Simulation summary

Formula  Space group  Case  Method  Remark  Result
amorphous SiO<sub>2</sub> surface carrying 4.1 × 10¹⁴ OH/cm²  -  band of the Si-O stretch of OH bonded to Si (mixed with the motion of the slab's own bonds; bend of OH bonded to Si; 5 modes per cell) at the reacting site before the step O-H* + HfCl4 → O-HfCl3* + HCl, cell area 1.5 nm²  r2SCAN+rVV10  not checked against measurements; one small patch, and a learned potential made the glass  IR intensity per cell from the dynamic dipole normal to the surface 270 km/mol
Ir(111), with a quarter layer of O in fcc hollows (2×2)  -  F atom (bonded to C, and to Ir of the surface) of intact adsorbed CF3, coverage 0.98 per nm²  PBEsol ΔSCF on r2SCAN+rVV10 geometries  its lab check passed, but had no case like this; a bond of the surface opens  E<sub>B</sub>(F 1s) (E<sub>F</sub> = 0, calibrated to one experimental line) 685.35 eV
fluorinated α-Al2O3(0001), with 15.3 F per nm²  -  ligand transfer F* + SiBr4 → Br* + SiFBr3, which hands Br to a top Al atom (originally bonded to 3 O and 3 F), 1.37 nm² cell  ωB97M-V//r2SCAN+rVV10  not checked against measurements  adsorption energy of the unreacted molecule (negative = exothermic) -0.39 eV; reaction energy from the separated reactants to the separated products, in the surface's lowest form found 0.80 eV
SH/H-terminated Ge(100)-(2×1), one SH and one H per dimer, with the SH groups all on one side of the row  -  etch step (*Ge)2(*GeH)Ge(SH) + H2O(g) + H2O(g) → (*Ge)2Ge(OH)(SH) + *GeH2 + H2O(g) (H2O breaking the Ge-Ge dimer bond, with a second H2O as the proton's relay), the site Ge atom begins bonded to S at 2.26 Å and to Ge at 2.45, 2.46, 2.50 Å, 1.28 nm² lateral cell  transition-state theory on ωB97M-V//r2SCAN+rVV10  r2SCAN+rVV10 missed its lab check on barriers  log10 of the rate coefficient in s⁻¹ for crossing the activation barrier from the adsorbed state, 25 °C -13.6; log10 of the rate coefficient in s⁻¹ for crossing the activation barrier from the adsorbed state, 250 °C -2.7; log10 of the rate coefficient in s⁻¹ for crossing the activation barrier from the adsorbed state, 600 °C 3.0
orthorhombic zirconium disilicide  Cmcm  Ge<sub>i</sub> migration, cell edges c, a, b in order of increasing length  DFT (r2SCAN)  not checked against measurements  diffusion barrier along [001] 1.44 eV; barrier to migration parallel to the (010) plane 1.56 eV; upper bound on the migration barrier for three-dimensional diffusion 4.24 eV; formation energy of the highest transition state for Ge migration, referenced to bulk Ge 4.72 eV
a shorted capacitor of polar (Pca21) Hf0.5Zr0.5O2 (001) between O-ended IrO2(100) electrodes  -  8 cation planes thick, ordered alloy, rutile IrO2 strained to fit the film, abrupt single-domain model, polarization counted from cubic fluorite, with 1/2 O removed for each outermost cation at its top interface, polarized away from the top interface, at the interface that the polarization points toward  r2SCAN+rVV10  not checked against measurements; the film reconstructed here  out-of-plane separation Δz between the film's outermost cations and the electrode's terminating plane 1.49 angstrom; intralayer buckling of the electrode's 1st layer 0.51 angstrom; area-normalized Bader charge of the adjacent half-electrode -2.48 e/nm²; average Bader charge of the film's outermost O atoms -1.15 e; greatest out-of-plane protrusion of the film's O atoms past its interfacial cation layer 1.23 angstrom
amorphous In-Ga oxide (In:Ga = 2:1)  -  O atom (bonded to 2 In and 1 Ga; 2.91 Å from the defect) at an O vacancy (charge 0; the missing O was bonded to 1 In and 2 Ga; nearest metals In at 1.8 Å, Ga at 1.8 Å, Ga at 2.7 Å, Ga at 3.0 Å and In at 3.6 Å)  LAK on r2SCAN geometries  such values missed their lab check; a learned potential made the glass; the structure isn't a minimum in HSE06; it may ionize in a larger cell  NQCC C_Q for ¹⁷O -4.39 MHz
hydroxylated monoclinic HfO2(001), with 7.6 bridging OH per nm², then modified (OH replaced by F: 5.7 per nm²)  -  recoil ejection of Hf from the surface, kick along the outward normal to the Hf atom, which has 4 Hf-O and 2 Hf-F bonds to the surface and lies 1.16 Å below the highest atom, 1.06 nm² cell at 0 K, one trajectory after a recoil of 21.52 eV, the departing fragment being the kicked atoms with any ligands that hung on them, less any that have broken away  r2SCAN molecular dynamics  may be off, as the trajectory didn't conserve energy well  magnetic moment within the departing fragment's atomic spheres at 281.5 fs 0.00 μB; magnetic moment within the departing fragment's atomic spheres at 310 fs 0.00 μB; magnetic moment within the departing fragment's atomic spheres at 334 fs 0.00 μB
hexagonal ruthenium  P6<sub>3</sub>/mmc  (0001) cleavage through a layer of substitutional Nb on Ru sites, Nb areal density 3.95 nm⁻², i.e. 1 per 4 in-plane primitive cells, uncharged cell, interlayer spacing 2.13 Å at the cut  DFT (r2SCAN)  not checked against measurements  change in rigid work of separation per Nb atom relative to the pure crystal -0.16 eV; critical cleavage stress σ<sub>c</sub> for rigid separation 38.1 GPa; relative change in cohesive strength (peak traction) vs. the pure crystal -3.7 %
bare TiO<sub>2</sub>(110) in the rutile structure  -  ordered monolayer of the sulfonic acid C12H26O3S (R-SO3H → RSO3* + H*, R = dodecyl, H* on a surface anion), 1-molecule cell, 2.61 molecules/nm²  optB88-vdW on rev-vdW-DF2 geometries  not checked against measurements; sensitive to the slab's thickness  ΔE<sub>rxn</sub> per molecule (vs uncoated surface + gas, negative if favourable) -3.58 eV
gaseous RhCp(C2Me2)  -  name: (2-butyne)(cyclopentadienyl)rhodium  binary-encounter-Bethe (BEB) theory on G0W0 levels//ωB97X-D3(BJ)  not checked against measurements  total ionization cross section at an incident electron energy of 50 eV 29.5 Å²; total ionization cross section at an incident electron energy of 70 eV 30.7 Å²; total ionization cross section at an incident electron energy of 100 eV 29.7 Å²; total ionization cross section at an incident electron energy of 200 eV 23.4 Å²; total ionization cross section at an incident electron energy of 500 eV 13.7 Å²; total ionization cross section at an incident electron energy of 1000 eV 8.32 Å²
tetragonal Ta<sub>4</sub>N<sub>5</sub>  I4/m  bound O–vacancy pair, with the vacancy on the N site,, most favorable of the nonequivalent N sites, O surrounded by 5 Ta and 1 N atoms  DFT (r2SCAN)  -  closest O-Ta contact 2.24 angstrom; closest O-N contact 2.87 angstrom; O–vacancy distance (vacancy on the nearest ideal N site) 0.03 angstrom
amorphous Ga2O3  -  reaction Ga-O + HCl → Ga-Cl + H-O of one molecule with one Ga-O bond, at one 1.84 Å bond picked for a low transition state, with the attacked Ga bonded to 4 O, and the leaving O to 3 Ga at angles of 94° and 118° to the bond, in the product  r2SCAN+rVV10  a learned potential made the glass; other bonds change too; the molecule splits at another bond first; the attacked bond doesn't fully break  Bader charge on Ga at the site of attack 1.94 e; Bader effective charge of the departing O atom -1.32 e; partial charge (Bader) on the molecule's Cl -0.68 e; Bader charge q(H) of the transferred atom 0.68 e
Cu  Fm-3m  cleavage through a sheet of Sn on Cu sites in the (111) plane, 18.09 Sn per nm² or 1 per primitive cell of the plane, neutral cell, cut between atomic planes 2.06 Å apart  PBEsol on rescaled r2SCAN geometries  not checked against measurements  change in rigid work of separation per Sn atom relative to the pure crystal -0.60 eV; maximum traction under rigid separation (estimated at the r2SCAN peak-traction opening) 9.37 GPa; relative change in cohesive strength vs. the pure crystal (estimated at the r2SCAN peak-stress separation) -60.4 %
Ga-Zn-O in the amorphous phase (Ga:Zn at. ratio 5:1)  -  O atom (neighbours Ga at 1.82 Å (which has 4 O), Zn at 1.90 Å (4 O), Zn at 1.92 Å (4 O); 2.69 Å from the defect) at an O vacancy holding two H (charge +1; as two H on metals; the missing O was bonded to 2 Ga and 1 Zn; nearest metals Ga at 1.8 Å, Ga at 2.2 Å, Zn at 2.3 Å, Ga at 2.9 Å and Ga at 3.2 Å)  HSE06 on r2SCAN geometries  a learned potential made the glass; the structure isn't a minimum in HSE06; this form is never the stable one in HSE06  local s spin magnetization inside the PAW sphere 0.003 electrons; p component of the local spin magnetization in the PAW sphere 0.048 electrons
Mn-substituted GaN (P63mc, Ga-site dopant fraction 2.78%, dopant concentration 1.2×10²¹ cm⁻³)  -  periodic impurity array (q = 0), undoped r2SCAN latt. params., site sym. 3m, w/o SOC  HSE06 on r2SCAN geometries  not checked against measurements  computed centre of the lowest majority-spin Mn d defect level in the gap relative to the valence-band edge 0.57 eV; computed bottom of the lowest majority-spin Mn d level in the gap (above the valence band edge) 0.50 eV; computed upper bound of the lowest majority-spin Mn d level within the band gap, measured from the VBM 0.59 eV; filling of the lowest spin-majority Mn d state in the bandgap 100 %; share on Mn of the lowest majority-spin Mn d level in the gap 39 %
a Si dangling bond (backed by three O) near the interface of SiO2 on Si0.5Ge0.5(001) strained to Si  -  3.6 Å into the amorphous SiO2 from interface 2, total charge 0, reaction: Si• + NH3 → Si-NH2 + H  RPBE  one path at one site in one model; the bonds that change differ from those named; an end point may not be fully relaxed; the products have a lower arrangement; not checked against measurements  relative energy of the final state (zero: separated neutral dangling bond and NH<sub>3</sub> gas molecule) 0.50 eV
wet-etch step in which H<sub>2</sub>SO<sub>4</sub> in water breaks the Ga-O bond of the Ga<sub>2</sub>O<sub>3</sub> cluster model Ga(OH)<sub>2</sub>(H<sub>2</sub>O)-OGa(OH)<sub>2</sub>(H<sub>2</sub>O)  -  microsolvated by 3 additional waters, etchant at 1 mol L⁻¹ with its components already associated, alternative to the lowest-energy path found, new group first adds to the metal  ωB97M-V/C-PCM//B3LYP-D4  this method missed its lab check; the metal has fewer neighbors than in many solids, so may react far more easily than its film; the metal may hold too few waters; ωB97M-V's barriers on metals are below measured ones; forms with a further bridge, which can be much lower, were left out  Δ‡G at 25 °C (greatest increase from the reactants or any preceding local minimum) 75.5 kJ/mol
bixbyite indium(III) oxide  Ia-3  Au<sub>In</sub> defect, on In bonded to 6 O at 2.18 Å on average, magnetization 0 μB per cell at charge +2 and 1 μB per cell at charge +1  HISS + one-dimensional multiphonon theory with HSE06 coupling  one charge is never the lowest (negative U); the carrier changes its orbital on the way; from an extrapolated curve; other routes probably dominate; such values missed their lab check badly, and real capture can be far faster  direct non-radiative multiphonon capture cross-section for electrons at 300 K, defect initially in charge state +2 6.1e-15 cm²
gas-phase dissociative electron attachment e⁻ + SbH(NEtMe)2 → SbH(NEtMe) + NEtMe⁻  -  -  B2GP-PLYP-D3(BJ)//ωB97X-D3(BJ)  not checked against measurements  thermochemical onset at 0 K 1.59 eV
GaAs(100)-(2×2), ending in As dimers with one H each  -  N atom (in C5H16NSi, which has no bond to the surface; bonded to H, 2 C and Si) of reacted SiMe3(NMe2) (turned into C5H16NSi (with H from the slab, with no bond to the surface)), 0.78 nm⁻² coverage  r2SCAN ΔSCF on r2SCAN+rVV10 geometries  its lab check passed, but had no case like this; other products may be lower  binding energy E<sub>b</sub> of the nitrogen 1s level with respect to the vacuum level of the surface without adsorbates (calibrated to one measured line) 406.10 eV
substitutional Al on an In site with added H near the amorphous Al<sub>2</sub>O<sub>3</sub>/amorphous In<sub>3</sub>GaZn<sub>2</sub>O<sub>8</sub> interface  -  in the amorphous Al<sub>2</sub>O<sub>3</sub>, 0.1 Å away from interface 1  DFT (r2SCAN)  one site in one model; one charge is only metastable; the glass itself may hold the carrier; includes a wider rearrangement of the stack; involves a charge at which the stack's own anions bond to each other; the same calculation in HSE06 missed its lab check  defect level (+3/+1) above E<sub>V</sub> of a-In<sub>3</sub>GaZn<sub>2</sub>O<sub>8</sub> -0.24 eV
(0001) face of bare titanium  -  ordered monolayer of the thiol C12H26S (R-SH → RS* + ½ H2, R = dodecyl), 1-molecule cell, 4.49 molecules/nm²  r2SCAN+rVV10 on rev-vdW-DF2 geometries  not checked against measurements; r2SCAN+rVV10's magnetism here may be an artefact  bare-substrate work function 4.62 eV
β-ZrF4(-111)  -  ligand transfer F* + Al(CH3)3 → CH3* + AlF(CH3)2, which hands CH3 to a top Zr atom (originally bonded to 6 F), 1.80 nm² cell  HSE06-D3(BJ)//r2SCAN+rVV10  r2SCAN+rVV10 missed its lab check on barriers; a higher saddle may lie on the way; a lower path may exist  E(TS) − E(adsorbed state) 0.34 eV; E<sub>TS</sub> − E<sub>separated</sub> reactants -0.50 eV; activation energy of the reverse reaction, measured from the adsorbed products 0.60 eV